Simulation summary

| Formula | Symmetry | Case | Theory | Remark | Result |
|---|---|---|---|---|---|
| Ag2Cu2Al3 | R3m | - | r2SCAN+rVV10 | - | density of states within about 0.4 eV of the Fermi level 0.258 states/eV per atom |
| MgAl2SnO6 | R3 | - | PBEsol | - | energy of formation -2.59 eV/atom |
| Cd3Zr (111) surface | Pm-3m, No. 221 | 12.5-Å-thick slab | r2SCAN | - | surface energy 1.17 J/m2 |
| Cu2Ni (0001) surface | P-3m1, No. 164 | 6.1-Å-thick slab | r2SCAN+rVV10 | - | work function 5.02 eV |
| USb2O6 | C2/m, No. 12 | - | HISS | - | calculated band gap 3.30 eV |
| MnCu2Ga | P4/mmm | In substituting for Ga, 1 in 8 | r2SCAN+rVV10 | - | density of states within about 0.4 eV of the Fermi level 0.374 states/eV per atom; spin polarisation near the Fermi level -0.08 %; net spin moment of the cell 0.103 μB; largest spin moment on one atom 3.661 μB |
| ordered NaBr0.75Cl0.25 | Pm-3m, No. 221 | - | PBEsol | - | volume 25.2 Å³/atom |
| Mg7Ba6 | R-3m, No. 166 | In_Mg center (3-fold site), 1-in-14 replacement | LDA | doubtful: it includes the strain energy of another functional's geometry | substitution energy -0.87 eV |